First-principles data

WMo₂Si₆ in Immm, No. 71, (010) facet, 7.8-Å-thick slab | PW91 | average DOS within approximately ±0.2 eV of the Fermi level 0.512 states/eV per atom
AuNiSb₂ in P-3m1, No. 164, (11-20) facet, 8.4-Å-thick slab | DFT-PBE (remark: doubtful) | average DOS within approximately ±0.2 eV of the Fermi level 0.503 states/eV per atom
TiCrC₂ in R-3m, No. 166, (11-20) facet, 8.8-Å-thick slab | optB86b-vdW (remark: doubtful) | average DOS within approximately ±0.2 eV of the Fermi level 0.467 states/eV per atom
W₂TiVO₈ in Cmmm, No. 65, (010) facet, 10.3-Å-thick slab | DFT-PBE (remark: doubtful) | average DOS within approximately ±0.2 eV of the Fermi level 0.686 states/eV per atom
Al₂SbAs in P4mm, No. 99 | PBE+D3(BJ) (remark: doubtful) | average DOS within approximately ±0.2 eV of the Fermi level 0.116 states/eV per atom
iridium dioxide (IrO₂) in P4₂/mnm, No. 136, (110) facet, 6.3-Å-thick slab | DFT-PBEsol | average DOS within approximately ±0.2 eV of the Fermi level 0.635 states/eV per atom
HfSeTe in P3m1, No. 156, 2D form, 3L | DFT (LDA) | average DOS within approximately ±0.2 eV of the Fermi level 0.248 states/eV per atom
HfZr₅Au₂Ag in Fmm2, No. 42, (100) facet, 6.9-Å-thick slab | DFT-r2SCAN | average DOS within approximately ±0.2 eV of the Fermi level 1.329 states/eV per atom
HfTa2Nb2C5 in Cm, (010) surface, 6.7 Å film | DFT-PBE | average DOS within approximately ±0.2 eV of the Fermi level 0.301 states/eV per atom
Heusler FeCo₂In in Fm-3m, No. 225, (110) facet, 6.2-Å-thick slab | DFT-PBEsol | average DOS within approximately ±0.2 eV of the Fermi level 0.973 states/eV per atom | spin polarization ratio near the Fermi energy -56.89 % | largest atomic spin magnetic moment 2.794 Bohr magnetons
HfZrSe₂Te₂ in C2/m, No. 12, 2D form, layer number N = 1 | PBE+D3(BJ) (remark: doubtful) | average DOS within approximately ±0.2 eV of the Fermi level 0.194 states/eV per atom
L10 FeNi in P4/mmm, (110) surface, 8.7 Å film | DFT (LDA) | average DOS within approximately ±0.2 eV of the Fermi level 1.010 states/eV per atom | spin polarization ratio near the Fermi energy -46.65 % | largest atomic spin magnetic moment 2.839 Bohr magnetons